Calculated properties

Q: What does LDA give for Br1 Cl2 Sc1 [P1, no. 1] (remark: doubtful: it includes the strain energy of another functional's geometry)?
A: The ScBr3–ScCl3 mixing energy (R-3 endmembers as reference) is 2.734 meV atom⁻¹.